Calculated properties

crystal  space group  theory  calculated band gap [eV]
PtMo2W  Amm2  HSE03  0.00